PBEsol + Boltzmann transport with a constant relaxation time run on orthorhombic Sc₃Ni₄Ge₄ in Immm, r2SCAN structure, axes a < b < c (remark: the same calculation in r2SCAN missed its lab check on Hall coefficients for a constant mean free path) finished: ordinary weak-field Hall coefficient at 295 K (negative if electron-like) (field along a) = 3.29 ×10⁻¹⁰ m³/C, ordinary weak-field Hall coefficient at 295 K (negative if electron-like) (field along b) = 2.10 ×10⁻¹⁰ m³/C, ordinary weak-field Hall coefficient at 295 K (negative if electron-like) (field along c) = 0.100 ×10⁻¹⁰ m³/C, ordinary weak-field Hall coefficient at 295 K (negative if electron-like) (averaged over directions) = 1.83 ×10⁻¹⁰ m³/C